Calculated properties

Fe2 Mn1 Sn1 (R$\bar{3}$m, no. 166), neutral antisite Sn on the Fe sublattice (Sn$_{Fe}$), 32 atoms per supercell
functional: r2SCAN
density of states within about 0.4 eV of the Fermi level: 0.807 states/eV per atom
spin polarisation near the Fermi level: -32.38 %
net spin moment of the cell: 26.89 μB
largest spin moment on one atom: 3.422 μB

Na2 O6 Te1 Zr1 (R$\bar{3}$, no. 148)
functional: r2SCAN
formation energy: -2.31 eV per atom

In1 Mg2 Mo1 O6 (R3, no. 146)
functional: LDA
remark: doubtful: the moment doesn't fit the electron count, so bands are partly filled on this k-mesh
largest spin moment on one atom: 0.670 μB

Mg1 Pt4 Sc1 Si2 (Amm2, no. 38), neutral Pt vacancy defect (v$_{Pt}$) (site 2 of 2), 24-atom supercell, elemental reference states
functional: TM
remark: doubtful: it includes the strain energy of another functional's geometry
formation energy: 2.37 eV

Ag5 Sn1(100) (Cmmm, no. 65), 4.2 Å slab
functional: EV93
density of states within about 0.2 eV of the Fermi level: 0.376 states/eV per atom

Cr1 Hf1 N1 (P4/nmm, no. 129)
functional: HSE03
computed band gap: 0.00 eV

I5 Li1 Na4 (R$\bar{3}$m, no. 166), neutral I vacancy defect (v$_{I}$) (site 1 of 3), 30-atom supercell, elemental reference states
functional: MACE-MPA-0 (machine-learned potential)
formation energy: 2.76 eV

InGa3PAs3 (R3m), neutral Ga vacancy (site 2 of 3), 32-atom cell, from the pure elements
functional: PBEsol
formation energy: 3.50 eV

Al2 Ba1 Pt2(101) (I4/mmm, no. 139), 8.0 Å slab
functional: LDA
work function: 4.30 eV

cobalt distannide (CoSn$_{2}$) (I4/mcm, no. 140), Hf dopant on a Co site (Hf$_{Co}$), on 1 of 8 sublattice sites
functional: r2SCAN
density of states within about 0.4 eV of the Fermi level: 0.555 states/eV per atom

clinopyroxene MgGeO3 (C2/c), Au substituting for Mg (site 1 of 2), 1 in 8
functional: r2SCAN+rVV10
net spin moment of the cell: 1 μB
largest spin moment on one atom: 0.563 μB

La4 Te7 (Cmm2, no. 35), neutral Te vacancy defect (v$_{Te}$) (5-fold site), 33 atoms per supercell
functional: r2SCAN
mean outward shift of the defect site's first shell of neighbours: 0.197 Å
largest shift of a host atom: 0.296 Å

As1 Ni1 O4(100) (I4$_{1}$md, no. 109), 9.3 Å slab
functional: r2SCAN
work function: 7.50 eV

Pd1 Pt3 W2 (Pmm2, no. 25)
functional: PBEsol
remark: without LO-TO splitting
highest zone-center phonon frequency: 212 cm⁻¹

As1 Np1 S1(100) (P4/nmm, no. 129), 9.5 Å slab
functional: LDA
computed band gap: 0.00 eV

Ge1 Mo2 Si7 V2 (Cm, no. 8)
functional: r2SCAN
formation energy: -0.38 eV per atom